crystal & symmetry & case & functional & remark & result \\
\hline
Zr$_3$Pd$_4$P$_4$ & Immm & neutral native P interstitial, supercell of 33 atoms & DFT-PBEsol & doubtful: the cell, or its vacuum, may be too small for this result & DOS within ~0.4 eV of E$_F$ 0.387 states/eV per atom \\
AlIr$_{2}$HfSr & I$\bar{4}$m2, no. 119 & (100) face, 4.2 Å thick & DFT-PBEsol & - & DOS within ~0.2 eV of E$_F$ 0.805 states/eV per atom \\
In$_2$Sb$_4$Te$_9$ & Cm & - & r2SCAN+D4 & doubtful: the gap is so narrow that the bands may be inverted & electron effective mass 0.20 m_0 \\
ordered RbSr$_{0.5}$Ca$_{0.5}$As & P$\bar{4}$m2 & Si replacing As, 1 in every 8 substituted & PET-OMat-S (machine-learned potential) & - & substitution energy 2.63 eV \\
TlSe-type In$_{0.5}$Ga$_{0.5}$Se & - & (100) slab, 12.1 Å thick layer & DFT (LDA) & - & workfunction 5.00 eV \\
Ti$_3$Pd$_3$SiGe$_2$ & P$\bar{6}$2m & - & LAK & - & calculated energy band gap 0.00 eV \\
CoNi$_3$Cu$_2$ & - & (0001) film, film thickness ~12 Å & DFT-HSE06 & - & calculated energy band gap 0.00 eV \\
rhombohedral BiAlO3 & R3c & P substituting for Al, 1 in 8 & DFT-r2SCAN & - & substitution energy 6.41 eV \\